Task: estimate the binary-encounter-Bethe (BEB) theory on Hartree-Fock orbitals with an ωB97M-V threshold result for gaseous RhO (name: rhodium monoxide) (remark: not checked against measurements; Hartree-Fock's electronic state may differ from DFT's).
Answer: total electron-impact ionization cross section at 70 eV 7.31 Å², total electron-impact ionization cross section at 100 eV 7.30 Å², total electron-impact ionization cross section at 200 eV 6.14 Å², total electron-impact ionization cross section at 500 eV 3.81 Å² and total electron-impact ionization cross section at 1000 eV 2.37 Å²

Task: estimate the LAK with a full core hole on r²SCAN geometries result for an O atom (neighbours Zn at 2.00 Å (which has 4 O), Zn at 2.06 Å (4 O), In at 2.16 Å (6 O), In at 2.32 Å (5 O)) in amorphous In-Zn-O with In:Zn = 1:1 (undefected host, quenched structure no. 2, broadening width 1 eV, energies corrected to reproduce the experimental peak in ZnO) (remark: not checked against measurements; a learned potential made the glass).
Answer: peak cross-section of the O K-edge absorption (1st of 3 peaks) 0.93 Mb, peak cross-section of the O K-edge absorption (2nd of 3 peaks) 1.02 Mb and peak cross-section of the O K-edge absorption (3rd of 3 peaks) 0.57 Mb

Q: What does harmonic transition-state theory on optB88-vdW//rev-vdW-DF2 give for SiH₂Cl₂(ad) → SiH₂Cl(ad) + Cl(ad) on Co/Si-terminated CoSi(100) precovered with 20.5 × 10¹⁴ Co atoms/cm² (surface cell area 1.17 nm²) (remark: the same calculation in rev-vdW-DF2 missed its lab check on clean surfaces' barriers; the saddle is mainly another motion than the bond's breaking; further bonds break past the saddle)?
A: The log10 of the reaction probability per collision from the gas (300 °C) is 0.0.

Q: What does r²SCAN+rVV10 give for the band of the Si-Cl stretch of Cl bonded to Si (one mode per cell) at the reacting site after the step SiH2Cl2(g) → SiH2Cl* + Cl* (at neighbouring atoms of two dimers in one row (bare Ge and bare Ge)) on Si(001)-2×1 with adsorbed H on all spectator sites (cell area 2.4 nm²) (remark: the product may have lower forms)?
A: The harmonic wavenumber is 550 cm-1 and the harmonic wavenumber with D in place of H is 538 cm-1.

Task: estimate the HSE06 hybrid DFT result for cubic Cu₅Pd₅B₂ in No. 216 (geometry optimized at the r²SCAN level).
Answer: product ρλ of resistivity and mean free path (constant mean free path) 24.5 ×10⁻¹⁶ Ω m²

Task: estimate the r2SCAN meta-GGA result for the Ca_Hf defect in m-HfO₂ (M_tot = 1 μ_B at q = -1, M_tot = 0 μ_B at q = -2) (remark: one charge is never the lowest (negative U); the host also self-traps holes; such energies were too low in their lab check).
Answer: vertical photoionization energy (hole release from charge -1) 0.67 eV

Q: What does DD-r²SCAN give for the Y_Si defect in zinc-blende Si₀.₅Ge₀.₅ (atomically ordered alloy, net magnetization 1 μB/cell (q = 0), 0 μB/cell (q = -1)) (remark: such barriers missed their lab check, and real ones can be far lower)?
A: The Marcus capture barrier (hole capture at charge -1) is 0.09 eV.

Task: estimate the optB88-vdW//r²SCAN+rVV10 result for the reaction O-H* + MoO2Cl2 → O-MoO2Cl* + HCl at a full inhibitor layer of acetic acid (bound by AcOH + OH* → C2H3O2* + H2O; 3.4 per nm²), less one molecule per cell, on a-SiO₂ slab with 4.1 surface OH per nm² (1.45 nm² supercell) (remark: not checked against measurements; one patch of a glass that a learned potential made; the slab has a lower form).
Answer: reaction energy (from the separated reactants to the adsorbed products) -0.43 eV

Task: estimate the RPBE ΔSCF on r²SCAN+rVV10 geometries result for a surface Mo atom (bonded to H and 10 Mo, and to Si of the adsorbate; 0.1 Å above the adsorbate-free surface's top heavy atom) beside reacted SiH2Cl2 (split into SiH2 (on Mo) and 2 × Cl (on Mo)) on clean Mo(110) (adsorbate coverage of 0.89 per nm²) (remark: its lab check passed, but had no case like this; other products may be lower).
Answer: core-level Mo 3d5/2 binding energy (from the Fermi level, calibrated to one measured line) 227.67 eV and core-level Mo 3d5/2 binding-energy shift (relative to the substrate's own line) -0.22 eV

Q: What does PBE0-D3(BJ)//ωB97X-D3(BJ) give for the gas-phase dissociative electron attachment e⁻ + Zn(OH)(iPr-amd) → Zn(OH)⁻ + iPr-amd (iPr-amd: N,N'-diisopropylacetamidinato) (remark: not checked against measurements)?
A: The thermochemical threshold energy at 0 K is 2.13 eV.

Task: estimate the PBE0-D3(BJ) result for the gas-phase reaction TiCp2H2 → TiCp2H + H.
Answer: Ti-H distance to the leaving ligand in the reactant 1.702 Å, total Wiberg-Mayer bond order to the leaving ligand 0.78, relaxed force constant of the bond that breaks 160 N/m, Bader charge on the leaving ligand in the reactant -0.44 e and electronic dissociation energy to unrelaxed fragments 240 kJ/mol

Task: estimate the r²SCAN+rVV10 result for initially bare Cu(111), after adsorbing 18.2 N per nm² (0.66 nm² cell) (remark: a rebuilt layer, which a real surface needn't reach).
Answer: number of broken back bonds in the cell 66

Task: estimate the DD-RSH-CAM result for the Br_O defect in B-Ta₂O₅ in No. 15 (4e Wyckoff site, 2 Ta neighbours, mean distance 1.91 Å).
Answer: distance from the Br atom to its nearest neighbour, O (charge +3) 1.78 Å, displacement of the Br atom from the lattice site (charge +3) 0.90 Å, distance from the Br atom to its nearest neighbour, Ta (charge +1) 2.53 Å, displacement of the Br atom from the lattice site (charge +1) 0.65 Å, distance from the Br atom to its nearest neighbour, Ta (charge 0) 2.49 Å and displacement of the Br atom from the lattice site (charge 0) 0.70 Å

Task: estimate the r²SCAN ΔSCF result for a Ga atom (neighbours O at 1.83, 1.88 and 1.96 Å; H at 1.52 Å; nearest metal In at 3.08 Å; 1.52 Å from the defect) at an O vacancy holding two H (charge 0; as two H on metals; the missing O was bonded to 2 In and 1 Ga; nearest metals Ga at 1.8 Å, In at 2.3 Å, Zn at 2.8 Å, In at 2.9 Å and Zn at 3.5 Å) in amorphous phase of InGaZnO₄ (270 K/ps quench) (remark: not checked against measurements; a learned potential made the glass; includes a lasting rearrangement of the glass).
Answer: core-level Ga 2p binding-energy shift (relative to its element's mean in the defect-free film) -0.10 eV

Task: estimate the RPBE-D3//r²SCAN+rVV10 result for HF on the AlN(101̄0) surface, terminated by F on the outermost Al and H on the outermost N, one per atom (intact molecule, surface coverage 1.08 nm^-2) (remark: not checked against measurements).
Answer: adsorption energy (negative if bound) -0.42 eV

Task: estimate the DFT (PBEsol) result for a free-standing 1.2 nm thick (110) film of cubic AlCo in No. 221 (slab of 6 atomic layers, ordered N adlayer (8.9 atoms/nm²) on the top surface) (remark: the adsorbed layer is unstable against desorbing as molecules).
Answer: relaxed interlayer spacing (layers 1 and 2 from the top) 2.081 Å, relaxed interlayer spacing (layers 2 and 3 from the top) 1.998 Å and relaxed interlayer spacing (layers 3 and 4 from the top) 1.998 Å

Task: estimate the scalar-relativistic Hartree-Fock result for a pair of neutral Ga and Lu atoms in vacuum (ΔE = E_pair − ΣE_atom, lowest electronic state identified) (remark: not checked against measurements).
Answer: interaction energy (1.4 Å apart) 31.86 eV, interaction energy (1.5 Å apart) 21.85 eV, interaction energy (1.6 Å apart) 15.19 eV, interaction energy (1.8 Å apart) 7.495 eV, interaction energy (2 Å apart) 3.283 eV and interaction energy (2.2 Å apart) 0.957 eV

Task: estimate the DFT (PBEsol) result for Si at the coincidence interface of Mo(110) with Si-terminated 3C-SiC(111) (interfacial solute density of one atom per 0.84 nm², 6:5 surface cells in coincidence at 19.5°, SiC side strained by 2.3% and 0.2%) (remark: the same calculation in r2SCAN missed its lab check; an idealized interface, with no sites tried inside the SiC).
Answer: Rice-Wang change in the work of separation per solute atom (negative if embrittling) (solute on the Mo fracture surface) -0.98 eV

Q: What does rev-vdW-DF2 give for Ir(acac)(CO)2 adsorbed on Ir(111) precovered with 1.2 acac per nm² (1.61 nm² cell, acac: acetylacetonate)?
A: The net Bader charge on the adsorbate is -0.28 e, the work function change on adsorption is -0.19 eV and the highest harmonic wavenumber of the adsorbate is 3113 cm-1.

Task: estimate the RPBE//rev-vdW-DF2 result for SiHI₂* dissociation into SiI₂* and H* on the Si-terminated C49-TiSi₂(021) surface (a < c < b) (remark: the surface itself rearranges; a lower path, on which other bonds change too, may exist).
Answer: activation barrier from the adsorbed reactant 0.09 eV

Task: estimate the harmonic transition-state theory on RPBE//rev-vdW-DF2 result for the reaction Mo(N(CH3)2)3(NH2)* → Mo(N(CH3)2)3* + NH2* on Mo/N-terminated β-Mo2N(001).
Answer: log10 of the forward rate constant in s⁻¹ (200 °C) 10.7, log10 of the forward rate constant in s⁻¹ (300 °C) 11.3, log10 of the forward rate constant in s⁻¹ (400 °C) 11.7 and log10 of the backward rate constant in s⁻¹ (300 °C, per site at unit coverages) 5.3

Q: What does r²SCAN+rVV10//rev-vdW-DF2 give for the reaction Rh(CH3C(O)CHC(CH2)O)(C2H4)2* → Rh(C2H4)2* + CH3C(O)CHC(CH2)O* on Rh(111) (remark: the same calculation in rev-vdW-DF2 missed its lab check; the slab's lower magnetic state isn't used)?
A: The activation barrier from the adsorbed reactant is 0.37 eV.

Q: What does r²SCAN+rVV10 give for Hf single atom on free-standing 1L 1H-MoS₂ with three S column vacancies about one ring (transition state for permeation through the layer)?
A: The distance from the sheet's mid-plane is 0.00 Å, the Bader charge of Hf is 1.17 e, the Hirshfeld moment of Hf is 0.18 μB, the net spin moment is 2 μB, the shortest Hf-Mo distance is 2.31 Å and the shortest Hf-S distance is 2.69 Å.

Q: What does optB86b-vdW on r²SCAN geometries give for dissolved Ag in tetragonal WSi₂ in No. 139 (rich limits from the elemental reference phases or the onset of spontaneous vacancy formation, neglecting secondary compound phases) (remark: the same calculation in r2SCAN missed its lab check; may not be converged with the cell's size; this route is in doubt)?
A: The equilibrium activation energy of diffusion by W vacancies, from its most stable site (W-rich) is 10.86 eV, the equilibrium activation energy of diffusion by Si vacancies, from its most stable site (W-rich) is 2.32 eV, the equilibrium activation energy of diffusion by W vacancies, from its most stable site (Si-rich) is 8.55 eV and the equilibrium activation energy of diffusion by Si vacancies, from its most stable site (Si-rich) is 2.78 eV.

Task: estimate the HSE06 hybrid DFT result for the V_Zr defect in monoclinic ordered Hf₀.₅Zr₀.₅O₂ in No. 7 (polar orthorhombic phase, Hf and Zr in alternate (001) planes, charge -1, spin 1/2, about C1 symmetry, nucleus: Hf with 7 O at 2.02 to 2.24 Å, 4.57 Å from the atom with the most spin) (remark: the state is in doubt; the isotropic part lacks core polarization).
Answer: isotropic ¹⁷⁷Hf hyperfine coupling a 1.11 MHz and axial ¹⁷⁷Hf hyperfine coupling b (A∥ = a + 2b) 0.49 MHz

Q: What does r²SCAN+rVV10 give for the etch step *AlF3 + *O + HF(g) + H2O(g) → *AlF3-F + *O-H + H2O(g) (HF splitting its H-F bond over AlF3 and O, with H2O as the proton's relay) on fluorinated α-Al2O3(0001), with 15.3 bridging F per nm² (1.37 nm² surface cell) (remark: a surface atom is also pulled from its site)?
A: The computed gap of the thin slab with its surface states (after the step, with any gaseous product gone) is 6.85 eV.

Q: What does HSE06-D3//r²SCAN+rVV10 give for H2O adsorbed on fluorinated monoclinic ZrO2(-111), with 18.0 F per nm² (coverage 0.75 per nm², intact) (remark: not checked against measurements; the surface is metastable, as it has a lower form; a bond of the surface opens)?
A: The adsorption energy (negative if bound) is -1.10 eV.

Task: estimate the ωB97M-V//ωB97X-D3(BJ) result for the gas-phase dissociative electron attachment e⁻ + ReBr4 → ReBr3⁻ + Br (remark: not checked against measurements).
Answer: thermochemical threshold energy at 0 K -0.16 eV

Q: What does RPBE on r²SCAN geometries give for vacancy-assisted Ag migration in cubic HfN in No. 225 (Hf-substitutional, in a pair with V_Hf, rich limits at Δμ_i = 0 or zero vacancy formation energy, whichever is reached first, without other compounds) (remark: the same calculation in r2SCAN missed its lab check; diffusion in real samples may be far faster)?
A: The activation energy of diffusion with equilibrium vacancies (Hf-rich) is 4.11 eV and the activation energy of diffusion with equilibrium vacancies (N-rich) is 3.35 eV.

Q: What does HSE06 hybrid DFT give for the N_O defect in a-In-Ga-Zn-O with a cation ratio of In:Ga:Zn = 5:1:3 (remark: a learned potential made the glass; not checked against measurements, and a related check on crystals missed; a single hole may be bound too weakly)?
A: The standard deviation over sites of the effective correlation energy U is 0.66 eV.

Task: estimate the DD-RSH-CAM + a hydrogenic model with r²SCAN's band mass result for the Hf_In defect in zinc-blende InSb in No. 216 (remark: an unsure finite-size correction; spin-orbit coupling matters here, and is left out; less sure for a partly filled d or f shell; this method missed its lab check).
Answer: transition level above valence band (+1/0) 0.44 eV and transition level below conduction band (+1/0) 0.00 eV

Task: estimate the rev-vdW-DF2 result for SiHCl₃ adsorption on Ru/Si-terminated CsCl-type RuSi(110) (remark: some starts fell apart, so it may be short-lived).
Answer: zero-point energy change on adsorption 0.01 eV, net Bader charge on the adsorbate 0.00 e, work function change on adsorption (one adsorbate per 0.97 nm²) -0.66 eV and highest harmonic wavenumber of the adsorbate 2225 cm-1